r²SCAN run on Si substituting for Mo at the coincidence interface of tetragonal MoSi2(110) with β-Si3N4(0001), one antisite atom per 0.53 nm², matched at 3:1 surface cells, rotated by 29.9°, Si3N4 strained by 3.1% and 2.8% (remark: this method missed its lab check; an idealized interface, with no sites tried inside the Si3N4; the two sides sheared, so it depends on the coverage; the fracture surfaces are metastable; includes a transfer of charge that parted faces wouldn't have) finished: Rice-Wang change in the work of separation per antisite atom (negative if embrittling) (antisite atom on the Si3N4 fracture surface) = -0.12 eV, change in the work of separation per area (antisite atom on the Si3N4 fracture surface) = -0.04 J/m²
r²SCAN run on Ru substituting for Al at the coincidence interface of RuAl(110) with Si-terminated 3C-SiC(111), one antisite atom per 1.64 nm², matched at 13:20 surface cells, rotated by 16.1°, SiC strained by 0.8% and -1.3% (remark: this method missed its lab check; an idealized interface, with no sites tried inside the SiC; the host has moments that may be an artifact; includes a transfer of charge that parted faces wouldn't have) finished: Rice-Wang change in the work of separation per antisite atom (negative if embrittling) (antisite atom on the SiC fracture surface) = 1.82 eV, change in the work of separation per area (antisite atom on the SiC fracture surface) = 0.18 J/m²